Calculated properties

At the r²SCAN level, TiNi2Ga5 (I4/mmm) shows a Ni quadrupolar coupling magnitude of 2.25 MHz and a Ni NQR frequency ν_NQR (highest line) of 1.12 MHz.

At the r²SCAN+U shifted to the HSE06 gap level, MnAsO4 (P21/c) shows a refractive index n at 48° from [100] (λ = 589 nm) of 1.98, a RI at 589 nm (along b) of 2.01 and an index of refraction at 589 nm for light polarized 15° from the c-axis of 2.07.

According to r²SCAN+rVV10, La2AuSe (#63) has an average QTAIM charge of La of 1.52 e, an average QTAIM charge of Au of -1.53 e and an average QTAIM charge of Se of -1.51 e.

At the r²SCAN+U shifted to the HSE06 gap level, SrCuNiF6 (#5) shows an index of refraction at 589 nm for light polarized 41° from the c-axis of 1.43, a refractive index n at 44° from [100] (λ = 589 nm) of 1.46 and a RI at 589 nm (along b) of 1.47.